Computed values

According to GGA-PBE, the (0001) surface of CeZrReOs3 [P-3m1] has a specific surface energy of 1.88 J m⁻².

At the r2SCAN+rVV10 level, BaNiRuAs2 [P4/nmm] shows a net magnetization of 0.00 Bohr magnetons per atom.